Formula; Symmetry; Case; Functional; Remark; Result
ordered Mg₀.₅Zn₀.₅Se; #160; -; PBEsol on HSE06 bands+SOC; doubtful; "basal-plane hole mobility at 300 K 40.13 cm² V⁻¹ s⁻¹; hole mobility along the c axis at 300 K 19.13 cm² V⁻¹ s⁻¹; hole mobility at 300 K averaged over directions in the strained plane 40.13 cm² V⁻¹ s⁻¹; out-of-plane hole mobility at 300 K (normal to the strain plane) 19.13 cm² V⁻¹ s⁻¹"
Al3P2Sb; P3m1; -; GGA-PBEsol; -; atomic volume 23.2 A^3/atom
RuMn₄Ta; #216; biaxially strained by -2% in the (111) plane; rVV10; -; "DOS near E_F (about ±0.2 eV) 1.030 states/eV per atom; strain energy 15.88 meV atom⁻¹; mean in-plane normal stress in the tension-positive convention -10.17 GPa"
CuScSSe; #156; -; PET-OMat-S+D3(BJ) (machine-learned potential); -; bulk elastic modulus 88 GPa
Fe₂BC; #38; -; HSE06 hybrid DFT; -; formation energy 0.17 eV atom⁻¹
WTa₅; #164; under an applied pressure of 16 GPa; r2SCAN meta-GGA; -; softest optical mode frequency at q = 0 (negative if unstable) 111.9 cm-1
ordered In₀.₅Al₀.₅P; #115; biaxially strained by -3% in the (100) plane; GGA-PBEsol; doubtful; total (electronic + ionic) dielectric constant 11.9
BaCaAuSb; F-43m; -; GGA-PBEsol; doubtful; total (electronic + ionic) dielectric constant 42.7
Pd₂SrSiAs; #107; -; r2SCAN meta-GGA; -; DOS near E_F (about ±0.2 eV) 0.434 states/eV per atom
Mg₂Sr₄SbAs₃; #8; -; GGA-PBEsol; doubtful; conduction-band effective mass 0.31 m0
ZrGa2In; P4/mmm; -; GGA-PBEsol; -; softest optical mode frequency at q = 0 (negative if unstable) 111.5 cm-1
Bi₂SrBaO₂Se₃; #8; -; vdW-DF3-opt1; -; theoretical band-gap energy 1.30 eV